Simulation summary

F3 Li1 O2 Tl2 in R-3m was studied in r2SCAN+rVV10, where its formation energy equals -1.65 eV/atom.
As2 Rb2 Si1 in Ibam was studied in DFT-r2SCAN, where its formation energy equals -0.58 eV/atom.
Within r2SCAN+rVV10, Be1 Cl6 Cu1 Rb2 in Pc is found to have a formation energy of -1.70 eV/atom.
Within DFT-r2SCAN, Co3 Ni3 Pt2 in R-3m is found to have a formation energy of -0.08 eV/atom.